Calculated properties

[PBEsol on HSE06 geometries] 4H-silicon carbide (P6₃mc), As_Si-V_Si associate, 4H polytype, charge -1, spin 1, on the quasi-cubic site of Si and the quasi-cubic site of Si, about C1 symmetry, nucleus: Si with 4 C at 1.83 to 1.90 Å, 4.92 Å from the atom with the most spin: Voronoi spin population of the atom = 0.011 electrons
[HSE06-D3(BJ)//r²SCAN+rVV10 with a CCSD(T) cluster correction] amorphous SiO₂ slab terminated with OH at an areal density of 4.1 nm⁻², etch step (*O)2SiF2 + HF(g) + MeOH(g) → (*O)SiF3 + *OH + CH3OH(g) (HF breaking the Si-O back bond, with MeOH as the proton's relay; once the site has reacted with 1 HF), 1.45 nm² slab cell, reaction at the Si with starting bonds of 1.57 and 1.58 Å to F and 1.60 and 1.61 Å to O, of which the 1.61 Å one is cleaved (remark: r2SCAN+rVV10 missed its lab check on barriers; a higher saddle may lie on the way; one patch of a glass that a learned potential made; one site of one small amorphous model; the surface is metastable, as it has a lower form): E_act (adsorbed reactants → TS) = 0.61 eV, saddle-point energy relative to the separated-reactant asymptote = -0.86 eV, reverse activation barrier measured from an intermediate state = 0.23 eV, largest forward energy span between any two states of the reaction profile, including desorption = 0.90 eV
[transition-state theory on optB88-vdW//r²SCAN+rVV10] Ru (0001), bare, (ethylcyclopentadienyl)(pyrrolyl)ruthenium adsorbed on a full inhibitor layer of (dimethylamino)trimethylsilane (bound by SiMe3(NMe2) → SiC5H14N* + ½ H2; 1.9 per nm²), supercell area 1.57 nm², p_gas = 10 Pa (remark: not checked against measurements; with estimated vibrations): log10 θeq of the intact molecule at 250 °C, neglecting reactions = -6.9
[PBEsol ΔSCF on r²SCAN geometries] silicon, Be_Si, charge -2, atom: Si with 1 Be at 2.21 Å and 3 Si at 2.36 Å, 2.2 Å from the defect (remark: such values missed their lab check; one k-point can split like atoms by about 0.3 eV; the frozen core may make Si's shifts 10 to 20% too large): Si 2p core-level binding energy shift from the defect-free crystal = -1.13 eV
[transition-state theory on rev-vdW-DF2//r²SCAN+rVV10] a-Al₂O₃ slab with 7.2 surface OH per nm², trimethylamine adsorbed, supercell area 1.11 nm², p_gas = 10 Pa (remark: not checked against measurements; one patch of a glass that a learned potential made; the slab has a lower form): log10 θeq of the intact molecule at 250 °C, neglecting reactions = -2.0
[HSE06 hybrid DFT] beta-silicon nitride (P6₃/m), Ti_Si, charge -1, spin 1/2, about Cs symmetry, nucleus: Ti with 4 N at 1.93 to 1.99 Å, part of the defect and with the most spin (remark: transition-metal guests' couplings missed their lab check; the orbital term is left out, and may be large): ⁴⁷Ti anisotropic hyperfine coupling b (A∥ = a + 2b) = -15.3 MHz
[optB88-vdW//PBE0-D3(BJ)] gas-phase reaction TiCl3 → TiCl2 + Cl: molar enthalpy of reaction at 298 K = 461.8 kJ mol⁻¹
[optB88-vdW//rev-vdW-DF2] dissociation step *CHOH → *CH + *OH on the (211) facet of Ir (remark: not checked against measurements): surface reaction energy ΔE, each adsorbate in its own cell = -0.66 eV
[ωB97X-D3(BJ)] Al(CH₃)₂Cl + SiHCl₃ → Al(SiCl₃)(CH₃)₂ + HCl (silylation, gas phase): length of the first reactant's aluminum–chlorine bond undergoing reaction = 2.11 Å, Mayer bond order of the reacting Al-Cl bond in the first reactant = 1.14, Hirshfeld charge of Al in the first reactant = 0.58 e, second reactant's reacting H–Si bond length = 1.47 Å, MBO of the reacting H–Si bond in reactant 2 = 0.94
[harmonic transition-state theory on optB88-vdW//rev-vdW-DF2] decomposition of *CCC to *C2 and *C over CsCl-type RuSi(110) with mixed Ru/Si termination (remark: the same calculation in rev-vdW-DF2 missed its lab check on barriers; the barrier may be too low, as DFT didn't follow the whole path): log10(kf/s⁻¹) at 200 °C = -5.1, log10(kf/s⁻¹) at 300 °C = -1.8, log10(kf/s⁻¹) at 400 °C = 0.5, log10 of the site-normalized backward rate constant in s⁻¹ at unit coverages, 300 °C = -1.1
[HSE06 hybrid DFT] zircon-type hafnium orthosilicate, V_Si, most stable geometry for each charge state (remark: a doubtful state; an unsure charge correction; not checked against measurements): rate of change with pressure of ET − EV for the (-1/-4) level = 6 meV/GPa, pressure coefficient of EC − ε(-1/-4) = 19 meV/GPa
[ωB97M-V//ωB97X-D3(BJ)] gas-phase ion-pair formation e⁻ + Ta(NMe2)3 → Ta(NMe2)2⁺ + NMe2⁻ + e⁻ (remark: not checked against measurements; a ground state's spin is unsure; spin-contaminated): 0 K thermochemical limit for the reaction = 8.98 eV